Simulation summary

Crystal, Space group, Case, Theory, Thermopower S with 1e+18 carriers/cm³ at 900 K [uV/K], Thermopower S with 1e+19 carriers/cm³ at 900 K [uV/K], Thermopower S with 1e+20 carriers/cm³ at 900 K [uV/K], Thermopower S with 1e+21 carriers/cm³ at 900 K [uV/K]
monoclinic CaP2N4, "Cc, no. 9", conduction-band electrons, r2SCAN+SOC, -758, -560, -364, -186